Computed values

We ran DFT-r2SCAN on KBiSTe [R3m] (remark: without LO-TO splitting) and found that its highest phonon wavenumber at q = 0 (without LO–TO splitting) is 206 cm-1.